Computed values

| Compound | Space group | Case | Theory | Remark | Result | experiment |
|---|---|---|---|---|---|---|
| AgTaWMo | Pm | - | PET-OMat-S (machine-learned potential) | - | bulk modulus 185 GPa | - |
| Zn2TeS | Pmc21 | - | PET-OMat-S (machine-learned potential) | - | volume 24.6 Å³/atom | - |
| LiHg2AlSe4 | I-4 | +2% biaxial strain in the (110) plane | DFT-PBEsol | doubtful | static permittivity 14.8 | - |
| Hf5Al | Cmmm | - | PET-MAD-S 1.6 (machine-learned potential) | - | lowest optical phonon at the zone centre (negative if imaginary) 86.86 cm⁻¹ | - |
| MoPd | Pmma | - | rev-vdW-DF2 | - | volume 15.2 Å³/atom | - |
| LiBaF3 | Pm-3m | - | DFT-PBEsol | - | theoretical smallest direct gap 6.610 eV | band gap = 9.8 eV |
| Mg3GeSe4 | I-42m | on the lattice of Mg3SnSe4 | DFT-PBEsol | without LO-TO splitting | top optical phonon 263 cm-1 | - |
| Mg5SSe4 | I4/mmm | - | hybrid DFT (HSE06) | - | volume 19.8 Å³/atom | - |
| Y2Se3 | R-3c | - | DFT-PBEsol | - | hole mass (harmonic mean over directions) 0.417 m_e; shear modulus (Hill average) 20.10 GPa; Young's modulus (Hill average) 54.61 GPa; elastic constant C11 89.57 GPa; elastic constant C12 56.78 GPa | - |
| Hf3TaN | Pm-3m | - | hybrid DFT (HSE06) | doubtful: it includes the strain energy of another functional's geometry | energy of formation -0.77 eV/atom | - |
| Ca2Rh3Cu2B4 | Fmmm | - | DFT (r2SCAN) | - | density of states within about 0.4 eV of the Fermi level 0.348 states/eV per atom | - |
| KMg2BO3Br2 | R32 | - | hybrid DFT (HSE06) | - | volume 23.4 Å³/atom | - |
| Ti4Ru3In | P4/mmm | - | DFT (r2SCAN) | - | resistivity from phonons at 300 K (in the basal plane) 34.59 μΩ cm; resistivity from phonons at 300 K (along c) 34.37 μΩ cm; electron-phonon coupling constant λ 0.299; electrons' mean free path at 300 K 7.979 nm | - |
| InAl4PAs4 | Cm | - | DFT (r2SCAN) | - | volume 23.4 Å³/atom | - |
| BaZn | P4/mmm | on the lattice of BaMg | hybrid DFT (HSE06) | - | density of states within about 0.2 eV of the Fermi level 0.782 states/eV per atom; mean Fermi velocity 5.639 10⁵ m/s | - |
| Li4CuNBrCl | Imm2 | +0.5% biaxial strain in the (010) plane | DFT-PBEsol | doubtful | static permittivity 9.4 | - |